{"compound": "NEtMe2 adsorbed on α-cristobalite SiO2(101) with 4.9 single silanols per nm²", "system": "undissociated, 0.61 molecules/nm²", "method": "HSE06-D3//r2SCAN+rVV10", "remark": "the same calculation in r2SCAN+rVV10 missed its lab check", "adsorption energy (negative if bound) [eV]": -0.96}
{"compound": "gas-phase dissociative ionization e⁻ + GeCl4(NHMe2) → GeCl3(NHMe2) + Cl⁺ + 2 e⁻", "method": "PBE0-D3(BJ)//ωB97X-D3(BJ)", "remark": "not checked against measurements", "thermochemical threshold energy at 0 K [eV]": 16.17}
{"compound": "gas-phase reaction Hf(NMe2)3(O2CH) → HfH(NMe2)3 + CO2", "method": "transition-state theory on r2SCAN-D4//PBE0-D3(BJ)", "remark": "not checked against measurements; the saddle lies below the separated products", "log10 of the high-pressure rate constant in s⁻¹ (200 °C)": -6.0, "log10 of the high-pressure rate constant in s⁻¹ (300 °C)": -2.6, "log10 of the high-pressure rate constant in s⁻¹ (400 °C)": -0.2}
{"compound": "amorphous Si3N4 with 4.3 NH2 and 4.3 NH per nm²", "system": "reaction Mo(MeCp)(CO)2(NO) → Mo(MeCp)(CO)(NO)* + CO (Mo(MeCp)(CO)2(NO) = dicarbonyl(methylcyclopentadienyl)(nitrosyl)molybdenum) at a full inhibitor layer of acetic acid (bound by AcOH + NH2* → C2H3O2* + NH3; 4.3 per nm²), 1.16 nm² cell, gas at 10 Pa", "method": "transition-state theory on r2SCAN+rVV10", "remark": "not checked against measurements; an unconfirmed saddle; its edge-sharing tetrahedra may be unusually reactive; one patch of a glass that a learned potential made; the slab has a lower form; with estimated vibrations", "log10 of the prefactor of the reaction from the adsorbed state in s⁻¹ (250 °C)": 12.4, "log10 of the rate constant of the reaction from the adsorbed state in s⁻¹ (250 °C)": -12.6}